Hf3Co6P5 (hafnium cobalt phosphide) in Pmmn by DFT (r2SCAN) => average Hf Bader charge 1.79 e, average Co Bader charge -0.12 e, average P Bader charge -0.93 e
Sr2Y2Sn2O in I4/mmm by DFT (r2SCAN) => bulk modulus B_0 54 GPa
K2AuBi intermetallic in Cmcm by r²SCAN+rVV10 => conduction-band density-of-states effective mass 0.47 m_e, N_C (300 K) 8.1e+18 cm⁻³, energy separation to the next conduction band 0.17 eV, hole effective mass 1.5 m_e, hole DOS effective mass 1.5 m_e, valence-band effective DOS at 300 K 4.4e+19 cm⁻³
RbPCl4 in C2/m by hybrid DFT (HSE06) => calculated energy gap 4.4 eV
MgCo2Mn4O12 (magnesium cobalt manganese oxide) in C2 by r²SCAN+U+rVV10 => net magnetization 0.6 μ_B/atom
Sr3InAlSi2 (strontium indium aluminum silicide) in Imm2 by DFT (r2SCAN) => volume per atom 29 Å^3/atom
RuRh3Zn2 intermetallic in P4/mmm by DFT (r2SCAN) => absolute value of the nuclear quadrupole coupling constant of zinc 3.01 MHz, highest ν_NQR(Zn) 0.903 MHz
Ba3AgBi6Se13 (barium silver bismuth selenide) in P21/m by r²SCAN+rVV10 => number of electrons in occupied 4d states per Ag atom 9.7, centroid of the occupied Ag 4d PDOS (E_F = 0) -3.66 eV, number of electrons in occupied 5p states per Ba atom 6.0, centroid of the occupied Ba 5p PDOS (E_F = 0) -12.68 eV, number of electrons in occupied 6s states per Bi atom 2.0, centroid of the occupied Bi 6s PDOS (E_F = 0) -10.27 eV